Calculated properties

- MoTe₂/WTe₂ heterobilayer: r2SCAN+rVV10 with HSE06 band edges (remark: this method failed a lab check: barrier for holes) hole barrier from the lower sheet into the upper 0.319 eV
- NaF(100) [Fm-3m] with a TiRu(110) [Pm-3m] overlayer, lattice match 2: r2SCAN+rVV10 shortest distance across 2.19 Å, interface dipole 2.92 eV
- Zn0.6875Cd0.3125Se/Zn0.8125Cd0.1875Se on Zn0.75Cd0.25Se(001): HSE06 + SOC electron barrier from the first layer into the second 0.124 eV, hole barrier from the first layer into the second 0.00907 eV, calculated first layer's gap 1.91 eV, calculated second layer's gap 2.04 eV
- P63/mmc Re(0001) on P-6m2 InSe(0001): r2SCAN+rVV10 (remark: this method failed a lab check: work of separation) work of separation 0.943 J/m²
- Si(110) [Fd-3m] with a RbIO₃(11-20) [R3m] overlayer: r2SCAN+rVV10 work of separation 2.09 J/m², shortest distance across 1.61 Å, interface dipole -0.244 eV
- Pd₄S(110) [P-42₁c]/LiF(100) [Fm-3m] Schottky contact: r2SCAN+rVV10 with HSE06 band edges (remark: this method failed a lab check: a barrier's change between two metals on one substrate) electron barrier 5.96 eV, hole barrier 5.89 eV
- Si₃N₄(10-10) [P31c] with a CuS(0001) [P6₃/mmc] overlayer: r2SCAN+rVV10 shortest distance across 2.00 Å, interface dipole 0.0708 eV
- ZrTe₂(0001) [P-3m1]/AlInN₂(110) [Pmc2₁] [wurtzite (10-10)] Schottky contact: r2SCAN+rVV10 with HSE06 band edges (remark: this method failed a lab check: a barrier's change between two metals on one substrate) electron barrier 1.28 eV, hole barrier 1.24 eV
- Nb(110) on LaAlO3(10−14) (rhombohedral perovskite structure): r2SCAN+rVV10 (remark: this method failed a lab check: a work of adhesion's change between two substrates) work of separation 1.98 J/m², work of adhesion (at most twice the metal's surface energy) 1.98 J/m², contact angle 102 degrees
- WSTe on InSe: r2SCAN+rVV10 with HSE06 band edges (remark: this method failed a lab check: barrier for holes) hole barrier from the lower sheet into the upper -1.76 eV
- LiH(100) [Fm-3m] with a TiSb₂(110) [I4/mcm] overlayer: r2SCAN+rVV10 (remark: this method failed a lab check: work of separation) work of separation 0.268 J/m²
- R-3m Ba3P2O8(0001) on P63/mmc WSe2(0001): r2SCAN+rVV10 work of separation 0.319 J/m², shortest distance across 3.61 Å, interface dipole -0.410 eV
- tetragonal La2 O1 (space group P4/mmm): r2SCAN meta-GGA shear modulus 29 GPa, Young's modulus 77 GPa
- NbP(101) [I4₁md] with a Li(110) [Im-3m] overlayer, lattice match 4: r2SCAN+rVV10 shortest distance across 2.27 Å, contact potential -2.15 eV
- amorphous Al₂O₃ covered by Re₃Lu: r2SCAN meta-GGA (remark: a learned potential made the glass; this method failed a lab check: effective work function on HfO₂) effective work function 3.46 eV
- Si(100) [Fd-3m]/InP(100) [F-43m] stack: r2SCAN+rVV10 with HSE06 band edges valence offset (film less substrate) 0.419 eV, conduction offset (film less substrate) 0.153 eV [experiment: the interface of Si with InP: valence band offset = 0.57 eV (Si's edge is the higher, (110) face, amorphous Si on InP(110), photoemission), conduction band offset = 0.41 eV (in size, (110) face, amorphous Si overlayer, photoemission)]
- I41md NbAs(101) on Cccm SrGa2Te4(010): r2SCAN+rVV10 with HSE06 band edges (remark: this method failed a lab check: a barrier's change between two metals on one substrate) electron barrier -0.210 eV, hole barrier 1.06 eV
- Fm-3m K2S(111) on Fd-3m Ge(111): r2SCAN+rVV10 work of separation 0.496 J/m², shortest distance across 2.29 Å, interface dipole -2.56 eV
- P42/nmc Nb4O5(100) on F-43m ZnS(110): r2SCAN+rVV10 (remark: this method failed a lab check: work of separation) work of separation 1.62 J/m²
- SrH₂(001) [Pnma]/GaN(0001)A [P6₃mc] stack: r2SCAN+rVV10 with HSE06 band edges valence offset (film less substrate) 0.696 eV, conduction offset (film less substrate) 1.71 eV
- Pm-3m VRh3(100) on Fm-3m CdO(100): r2SCAN+rVV10 (remark: this method failed a lab check: work of separation) work of separation 2.76 J/m²
- Sb₂TeSe₂(0001) [R3m] with a Ba₂ZnBi₂(110) [Ibam] overlayer: r2SCAN+rVV10 work of separation 0.410 J/m², shortest distance across 3.38 Å
- InGaAs₂(112) [P-4m2] [zincblende (110)]/MoSe₂(0001) [P6₃/mmc] stack: r2SCAN+rVV10 with HSE06 band edges valence offset (film less substrate) 0.352 eV, conduction offset (film less substrate) -0.490 eV
- hexagonal Rh6 Si4 Y1 (space group P-6m2): r2SCAN meta-GGA bulk modulus 220 GPa
- LiNbO₂(0001) [P6₃/mmc] with a Ni(111) [Fm-3m] overlayer: r2SCAN+rVV10 shortest distance across 2.46 Å, interface dipole 3.22 eV
- Fm-3m Ag(110) on C2/c GdNbO4(010): r2SCAN+rVV10 (remark: this method failed a lab check: work of separation) work of separation 0.592 J/m²
- BeTe(111)B [F-43m]/SrIn₂P₂(0001) [P6₃/mmc] stack: r2SCAN+rVV10 with HSE06 band edges valence offset (film less substrate) -0.771 eV, conduction offset (film less substrate) 0.610 eV
- Fm-3m Ag(100) on P-3m1 Pr2O2S(0001): r2SCAN+rVV10 (remark: this method failed a lab check: work of separation) work of separation 0.790 J/m²
- Ba2Ga3Ge (space group P-6m2): r2SCAN meta-GGA strain at the best match to GaN(0001) that keeps its symmetry 15.9 %, smallest cell that fits GaN(0001) within 2% 114 Å²
- ZrAl₃(001) [I4/mmm]/AgBr(100) [Fm-3m] Schottky contact: r2SCAN+rVV10 with HSE06 band edges (remark: this method failed a lab check: a barrier's change between two metals on one substrate) electron barrier -0.175 eV, hole barrier 2.12 eV
- amorphous Al₂O₃ covered by Hf: r2SCAN meta-GGA (remark: a learned potential made the glass; this method failed a lab check: effective work function on HfO₂) effective work function 3.54 eV
- TiSi₂(111) [Fddd]/Sr₂TiO₄(001) [I4/mmm] Schottky contact: r2SCAN+rVV10 with HSE06 band edges (remark: this method failed a lab check: a barrier's change between two metals on one substrate) electron barrier 0.244 eV, hole barrier 3.29 eV